Calculated properties

compound & space group & method & modulus of rigidity [GPa] & Young's modulus (Y) [GPa] & transverse contraction ratio & density [g/cc] & bulk modulus under hydrostatic loading [GPa] & universal anisotropy index A^U \\
\hline
VSiP & #12 & r2SCAN & 179 & 403 & 0.13 & 4.97 & 179 & 0.07 \\